Calculations on SnScMg₂ (space group P4/mmm) with SOGGA yield a bulk modulus of 62 GPa. With PET-OMat-S (machine-learned potential), we obtain for VBa₂O₄ (space group I4/mmm) a bulk modulus of 89 GPa. Calculations on InTlH₂S₂ (space group P1̄) with rVV10 yield a bulk modulus of 13 GPa. Calculations on Sn₃Au₄Sc₄Ge (space group P4̄3m) with PET-OMat-S (machine-learned potential) yield a bulk modulus of 90 GPa. With DFT (PBEsol), we obtain for IrHfSi₂ (space group Pmn2₁) a bulk modulus of 186 GPa. Calculations on CuLiH (space group P4/mmm) with DFT (PBEsol) yield a bulk modulus of 70 GPa. Calculations on ScPd2Zn (space group P4/mmm) with DFT (PBEsol) yield a bulk modulus of 141 GPa. Calculations on TaAsO₅ (space group P4/n) with SevenNet-0 (machine-learned potential) yield a bulk modulus of 67 GPa. With DFT (PBEsol), we obtain for Al₂InScN₄ (space group C2/m) a bulk modulus of 223 GPa. With MACE-MPA-0 (machine-learned potential), we obtain for AgRu₂W (space group Ama2) a bulk modulus of 252 GPa. Calculations on ordered Ti₀.₂Zr₀.₈ (space group I4/m) with PET-OMat-S (machine-learned potential) yield a bulk modulus of 85 GPa. With DFT (PBEsol), we obtain for ordered PdIn₀.₅Al₀.₅ (space group P4/mmm) a bulk modulus of 148 GPa. With DFT (PBEsol), we obtain for MgPd₂Hf (space group P6₃/mmc) a bulk modulus of 137 GPa. With PET-MAD-S 1.6 (machine-learned potential), we obtain for BaKSb (space group F4̄3m) a bulk modulus of 20 GPa. Calculations on ZrCa₆Se₂S₆ (space group Fm3̄m) with PET-OMat-S (machine-learned potential) yield a bulk modulus of 48 GPa. Calculations on Cd₂ZnBeSeTe₃ (space group Amm2) with HISS+SOC yield a bulk modulus of 52 GPa. Calculations on PbTiSr₂O₆ (space group C2/m) with MACE-MPA-0 (machine-learned potential) yield a bulk modulus of 138 GPa. With DFT (PBEsol), we obtain for SnLa₃O (space group Imm2) a bulk modulus of 55 GPa. With DFT (PBEsol), we obtain for RuCo2Ag (space group P3m1) a bulk modulus of 208 GPa. Calculations on CuNa₂RbO₂ (space group I4mm) with DFT (PBEsol) yield a bulk modulus of 37 GPa. With DFT (PBEsol), we obtain for W₃Ti₂CN₄ (space group P3m1) a bulk modulus of 350 GPa. With DFT (PBEsol), we obtain for Ni₂MgO₃ (space group C2/m) a bulk modulus of 198 GPa. Calculations on NiScAs (space group F4̄3m) with DFT-LDA yield a bulk modulus of 141 GPa. Calculations on MoTiN₂ (space group Pnnm) with DFT (PBEsol) yield a bulk modulus of 336 GPa.